DFT results

crystal	space group	method	bulk modulus [GPa]	measured
Ga4TeSeS2	R3m	SevenNet-0+D3(BJ) (machine-learned potential)	21	-
aluminum phosphide (AlP)	Pa-3	PBEsol	86	AlP (F-43m): bulk modulus 95 GPa
InAlO3	R-3c	PW91	182	-
Bi2Sb2S3Te3	C2/m	PBE+D3(BJ)	34	-